ZrV2S4 (C2/m) was studied in r2SCAN+D4, where its density equals 4.13 g/cm³ and its energy relative to the most stable decomposition products equals 41 meV atom⁻¹. Rb2AgMoF6 (Fm-3m) was studied in DFT (PBE), where its formation energy from the elements equals -2.24 eV per atom. Sr2Fe6O11 (P1) was studied in r2SCAN+U, where its formation energy from the elements equals -2.02 eV per atom. Within DFT (r2SCAN), Mo2B4C (P6_3/mmc) is found to have a density of 6.64 g/cm³, an energy relative to the most stable decomposition products of 163 meV atom⁻¹, an atomization energy per atom of 6.46 eV per atom and a DOS at the Fermi level of 0.12 per eV per atom. Within BEEF-vdW, KBaSb (P6_3/mmc) is found to have a computed minimum direct band gap of 0.52 eV. Within an independent-particle absorption spectrum (r2SCAN, shifted to G0W0's gap), Cs2Cd3Nb2S9 (P1) (gap: G0W0, wavelength: 589, thickness: 500) is found to have a computed blueshift of the optical absorption onset from the electronic band gap of 0.03 eV, a refractive index n (λ = 589 nm) of 2.21 and a 589 nm birefringence of 0.049. B2 YAu (111) was studied in DFT (r2SCAN), where its WF equals 3.02 eV. Within DFT (PBE), LuPt (Pm-3m) is found to have a total magnetic moment per atom of 0.00 Bohr magnetons per atom. Within hybrid DFT (HSE06), KLiF2 (I-42d) is found to have a computed minimum direct band gap of 8.54 eV, a density of 2.43 g/cm³ and an energy relative to the most stable decomposition products of 44 meV atom⁻¹. Within r2SCAN+U, V3Tc2F15 (R32) is found to have a formation energy from the elements of -2.79 eV per atom. MnTcO3 (R3c) (double counting: following, kelvin: 600) was studied in PBEsol+DMFT at 600 K, paramagnetic, where its DMFT band gap in the paramagnetic phase equals 1.5 eV, its largest long-lived local moment of the paramagnet along a single axis from dynamical mean-field theory equals 4.8 Bohr magnetons and its largest equal-time local moment along one axis in DMFT equals 4.84 Bohr magnetons. Zr3P (Cmcm) was studied in DFT (r2SCAN), where its total magnetic moment per atom equals 0.00 Bohr magnetons per atom. Rb2VBr4Cl2 (I4/mmm) was studied in r2SCAN+rVV10, where its volume per atom equals 29.3 Å³ per atom. Within DFT (r2SCAN), K7NbSiSe8 (P-4) is found to have a volume per atom of 33.6 Å³ per atom. Within r2SCAN+rVV10, Tl4TiSe4 (P21/c) is found to have a density of 7.20 g/cm³, an energy relative to the most stable decomposition products of -27 meV atom⁻¹ and an atomization energy per atom of 3.55 eV per atom. Fe3CrO6 (Pc) (transition: Néel) was studied in PBE force theorem, mean field, where its Néel temperature in the mean-field approximation (force theorem) equals 1540 K.